Simulation summary

Crystal; Theory; Remark; Result
a single Cu adatom on one layer of pseudomorphic Pd on Cu(111); PBEsol; "not checked against measurements; the adatom is metastable, as it's lower once it enters or rearranges the surface; the adatom is partly embedded, or the surface buckles under it; the added element's arrangement is assumed"; E_a for hopping along the fast-diffusion direction 0.077 eV
single Mo adatom on 1 ML pseudomorphic Re/Ru(0001); r2SCAN+rVV10; "not checked against measurements; the added element's arrangement is assumed"; E_a for hopping along the fast-diffusion direction 0.482 eV
single Ru adatom on Ta(110) with 0.25 ML Sn substituted into the top layer; RPBE; "not checked against measurements; probably depends on the cell's size; the added element's arrangement is assumed"; E_a for hopping along the fast-diffusion direction 1.388 eV
a single O adatom on Ti(0001); r2SCAN+rVV10; this method missed its lab check on barriers; E_a for hopping along the fast-diffusion direction 0.645 eV
single Pd adatom on 1L-MoS2; HSE06//r2SCAN+rVV10; the same calculation in r2SCAN+rVV10 missed its lab check on barriers; E_a for hopping along the fast-diffusion direction 0.340 eV
a single Zn adatom on bare GaN(10-10); r2SCAN+rVV10; this method missed its lab check on barriers; "E_a for hopping along the fast-diffusion direction 0.687 eV; surface migration energy by the hopping mechanism, second easiest direction 0.921 eV"
single Cu adatom on fcc Co(111); RPBE; the same calculation in r2SCAN+rVV10 missed its lab check on barriers; E_a for hopping along the fast-diffusion direction 0.063 eV
isolated Ir adatom on Ir(110); r2SCAN+rVV10; "this method missed its lab check on barriers; the program warned about an electronic state; the slab's magnetism may be an artefact"; "E_a for hopping along the fast-diffusion direction 1.062 eV; surface migration energy by the hopping mechanism, second easiest direction 1.599 eV; activation energy for adatom exchange with a surface atom 0.968 eV"